Computed values

trigonal Sn2C3Si3 in P3m1, no. 156 | optB86b-vdW | density of states within about 0.2 eV of the Fermi energy: 0.317 states/eV per atom
hexagonal Cr6CoCu in P-6m2, no. 187 | PBE | density of states within about 0.2 eV of the Fermi energy: 1.516 states/eV per atom | spin polarization near the Fermi level: -13.81 % | largest local spin magnetic moment μ_spin: 0.597 μB
SrMg in Pm-3m, on the lattice of SrCd | PBE | density of states within about 0.2 eV of the Fermi energy: 0.822 states/eV per atom | average electron speed at the Fermi level: 4.868 10⁵ m/s
tetragonal CoAg in P4/mmm, no. 123 | PBEsol | density of states within about 0.2 eV of the Fermi energy: 1.110 states/eV per atom | spin polarization near the Fermi level: -72.11 % | largest local spin magnetic moment μ_spin: 1.769 μB
hexagonal Hf7V in P-6m2, no. 187, (0001)-plane biaxial strain: +1% | PBEsol (remark: doubtful: the average over energy may be far from the value at the Fermi level itself, and can even change the other way) | density of states within about 0.2 eV of the Fermi energy: 1.210 states/eV per atom
cubic Si7C in P-43m, no. 215, (001)-plane biaxial strain: -4.5% | GFN1-xTB (tight binding) | density of states within about 0.2 eV of the Fermi energy: 0.265 states/eV per atom | energy difference ΔE with respect to the unstrained lattice: 38.90 meV per atom | mean in-plane normal stress in the tension-positive convention: -7.098 GPa
rhombohedral Mn2Ir4HgGe in R-3m, no. 166, (0001)-plane biaxial strain: -3% | PBE | density of states within about 0.2 eV of the Fermi energy: 0.563 states/eV per atom | spin polarization near the Fermi level: 80.95 % | largest local spin magnetic moment μ_spin: 3.299 μB | energy difference ΔE with respect to the unstrained lattice: 31.51 meV per atom | mean in-plane normal stress in the tension-positive convention: -11.33 GPa
trigonal HfTiVN3 in P3m1, no. 156, lattice parameters set to HfTiNbN3 values | LDA+SOC | density of states within about 0.2 eV of the Fermi energy: 0.511 states/eV per atom
orthorhombic tin monocarbide in Pmma, no. 51 | PBEsol | density of states within about 0.2 eV of the Fermi energy: 0.369 states/eV per atom
monoclinic PtCoNi2Si4 in Pm, no. 6 | PBEsol | density of states within about 0.2 eV of the Fermi energy: 0.276 states/eV per atom
rhombohedral Zr2CN in R-3m, no. 166, (0001)-plane biaxial strain: +1% | r2SCAN | density of states within about 0.2 eV of the Fermi energy: 0.242 states/eV per atom | average electron speed at the Fermi level: 8.449 10⁵ m/s | energy difference ΔE with respect to the unstrained lattice: 3.951 meV per atom | mean in-plane normal stress in the tension-positive convention: 5.100 GPa
tetragonal SrGa2Sn in P4/mmm, no. 123, at 0.5 GPa | LDA (remark: doubtful) | density of states within about 0.2 eV of the Fermi energy: 0.527 states/eV per atom | average electron speed at the Fermi level: 5.947 10⁵ m/s
tetragonal TiNbCo4Al2 in P-4m2, no. 115, (001)-plane biaxial strain: -0.5% | PBEsol (remark: doubtful: the average over energy may be far from the value at the Fermi level itself, and can even change the other way) | density of states within about 0.2 eV of the Fermi energy: 0.890 states/eV per atom
tetragonal Zr2Cd in I4/mmm, no. 139 | TPSS | density of states within about 0.2 eV of the Fermi energy: 0.872 states/eV per atom | average electron speed at the Fermi level: 3.351 10⁵ m/s
trigonal TaMoS2Se2 in P3m1, no. 156, at 6 GPa | LDA | density of states within about 0.2 eV of the Fermi energy: 0.451 states/eV per atom
RuAgCu in P3m1 | PBEsol | density of states within about 0.2 eV of the Fermi energy: 0.930 states/eV per atom